Simulation summary

## tetragonal CdLiPSe4 [No. 82]
optB88-vdW results
volume: 27.2 Å³ per atom

## tetragonal CuAuMg2 [No. 123]
DFT (r2SCAN) results
volume: 16.4 Å³ per atom

## AgNiZn2 [P4/mmm]
HSE03 results
volume: 13.9 Å³ per atom

## monoclinic Bi2HgCdAs2 [No. 6]
MACE-MPA-0 (machine-learned potential) results
volume: 29.3 Å³ per atom

## Li3SbSe3S [Cm]
DFT (LDA) results
volume: 22.9 Å³ per atom

## monoclinic AuLaS2 [No. 11]
PET-OMat-S (machine-learned potential) results
volume: 31.6 Å³ per atom

## Cu2HgPbTe4 [I-42m]
DFT (r2SCAN) results
volume: 31.2 Å³ per atom

## hexagonal W3Ti3Ge2Si [No. 189]
hybrid DFT (HSE06) results
volume: 15.3 Å³ per atom

## BaMgPtO3 [C2/m]
DFT (PBEsol) results
volume: 14.5 Å³ per atom

## rhombohedral Ba4N2HI [No. 166], +2.25% uniaxial deformation along [0001]
AM05 results
volume: 27.9 Å³ per atom

## cubic aluminum monotelluride [No. 225]
rev-vdW-DF2 results
volume: 25.1 Å³ per atom

## orthorhombic Ba4SeTe3 [No. 65]
SevenNet-l3i5 (machine-learned potential) results
volume: 42.3 Å³ per atom